Calculated properties

With DFT (r2SCAN), we obtain for the (001) surface of tetragonal MgZrIn2 (I4/mmm, #139) (remark: on the ZrIn side of (001), next to Zr) a r²SCAN barrier height ΔE‡ for dissociating adsorbed H2 of 0.54 eV, a r2SCAN E_act for surface dissociation of H2 (gas-phase initial state) of 0.168 eV, a r²SCAN co-adsorption energy of adjacent H2 fragments of -0.29 eV and an E_TS for H2 dissociation in r2SCAN of 0.17 eV. Calculations on the (11-1) surface of monoclinic LaAsO3 (P2_1/m, #11) with DFT (r2SCAN) (remark: on (11−1), next to La and O) yield a r²SCAN barrier height ΔE‡ for dissociating adsorbed H2 of 1.75 eV, a r2SCAN E_act for surface dissociation of H2 (gas-phase initial state) of 1.654 eV, a r²SCAN co-adsorption energy of adjacent H2 fragments of 1.43 eV and an E_TS for H2 dissociation in r2SCAN of 1.65 eV. Calculations on the (011) surface of monoclinic SnMo5O8 (P2_1/c, #14) with DFT (r2SCAN) (remark: on (011), next to Mo and O) yield a r²SCAN barrier height ΔE‡ for dissociating adsorbed H2 of 0.41 eV, a r2SCAN E_act for surface dissociation of H2 (gas-phase initial state) of 0.186 eV, a r²SCAN co-adsorption energy of adjacent H2 fragments of -0.62 eV and an E_TS for H2 dissociation in r2SCAN of 0.19 eV. Calculations on the (20-21) surface of trigonal Ti6Ga2O (P-3m1, #164) with DFT (r2SCAN) (remark: on (20−21), next to Ti) yield a r²SCAN barrier height ΔE‡ for dissociating adsorbed H2 of 0.05 eV and an E_TS for H2 dissociation in r2SCAN of -0.47 eV. With DFT (r2SCAN), we obtain for the (010) surface of orthorhombic TbRhH3 (Cmcm, #63) (remark: on (010), next to Rh and Tb) a r²SCAN barrier height ΔE‡ for dissociating adsorbed H2 of 0.87 eV, a r2SCAN E_act for surface dissociation of H2 (gas-phase initial state) of 0.717 eV, a r²SCAN co-adsorption energy of adjacent H2 fragments of 0.42 eV and an E_TS for H2 dissociation in r2SCAN of 0.72 eV. Calculations on the (010) surface of ZnInGeAs3 (Cm) with DFT (r2SCAN) (remark: on (010), next to As and Ge) yield a r²SCAN barrier height ΔE‡ for dissociating adsorbed H2 of 0.75 eV, a r2SCAN E_act for surface dissociation of H2 (gas-phase initial state) of 0.694 eV, a r²SCAN co-adsorption energy of adjacent H2 fragments of -0.69 eV and an E_TS for H2 dissociation in r2SCAN of 0.69 eV. With DFT (r2SCAN), we obtain for the (001) surface of Th2Si3 (Imm2) (remark: on the Th side of (001), next to Th) a r²SCAN barrier height ΔE‡ for dissociating adsorbed H2 of 0.06 eV, a r²SCAN co-adsorption energy of adjacent H2 fragments of -1.56 eV and an E_TS for H2 dissociation in r2SCAN of -0.07 eV. With DFT (r2SCAN), we obtain for the (103) surface of BaMg2In2 (I4/mmm) (remark: on (103), next to Ba and In) a r²SCAN barrier height ΔE‡ for dissociating adsorbed H2 of 0.31 eV, a r2SCAN E_act for surface dissociation of H2 (gas-phase initial state) of 0.238 eV, a r²SCAN co-adsorption energy of adjacent H2 fragments of -0.26 eV and an E_TS for H2 dissociation in r2SCAN of 0.24 eV. Calculations on the (001) surface of tetragonal Y4ZrN5 (I4/mmm, #139) with DFT (r2SCAN) (remark: on the second side of (001), next to N and Y) yield a r²SCAN barrier height ΔE‡ for dissociating adsorbed H2 of 0.37 eV, a r2SCAN E_act for surface dissociation of H2 (gas-phase initial state) of 0.3 eV, a r²SCAN co-adsorption energy of adjacent H2 fragments of -0.04 eV and an E_TS for H2 dissociation in r2SCAN of 0.30 eV. Calculations on the (130) surface of Hf4GaN2 (Cmcm) with DFT (r2SCAN) (remark: on (130), next to Hf) yield a r²SCAN barrier height ΔE‡ for dissociating adsorbed H2 of 0.04 eV and an E_TS for H2 dissociation in r2SCAN of -0.34 eV. With DFT (r2SCAN), we obtain for the (0001) surface of rhombohedral Cr2Rh2N (R-3m, #166) (remark: on (0001), next to Rh) a r²SCAN barrier height ΔE‡ for dissociating adsorbed H2 of 0.14 eV, a r²SCAN co-adsorption energy of adjacent H2 fragments of -0.93 eV and an E_TS for H2 dissociation in r2SCAN of -0.12 eV. Calculations on the (001) surface of tetragonal MgHf4N5 (I4/m, #87) with DFT (r2SCAN) (remark: on (001), next to Hf and N) yield a r²SCAN barrier height ΔE‡ for dissociating adsorbed H2 of 0.68 eV, a r2SCAN E_act for surface dissociation of H2 (gas-phase initial state) of 0.567 eV, a r²SCAN co-adsorption energy of adjacent H2 fragments of 0.34 eV and an E_TS for H2 dissociation in r2SCAN of 0.57 eV.